DFT results

| compound | symmetry | system | theory | density of states within about 0.4 eV of the Fermi level [states/eV per atom] |
|---|---|---|---|---|
| Ga2Al4N3As3 | P3m1 | selenium at the arsenic position (next to 1 Al and 3 Ga), on 1 of 9 sublattice sites | r2SCAN meta-GGA | 0.102 |
| BaSrRhGe (barium strontium rhodium germanide) | R3m | neutral interstitial nitrogen, supercell of 28 atoms | DFT-LDA | 0.910 |
| intermetallic Y5Sn3 | I4/mcm | - | MS-B86bl | 0.983 |
| intermetallic Nb3Co | Pm-3n | neutral cobalt vacancy, supercell of 32 atoms | HSE06 hybrid DFT | 0.679 |